Simulation summary

At the HSE06 level, a missing arsenic atom near the interface of In0.5Ga0.5P coherently grown on GaAs(001) (interface 1, 4.9 Å into GaAs, 4×Ga coordination) (remark: one site in one model; shallow levels aren't counted; the defect moves or rebonds away from this site) shows a thermodynamically stable charge state for E_F at the GaAs valence band maximum of 1 e and a charge state with the lowest formation energy for E_F at the CBM of GaAs of -3 e.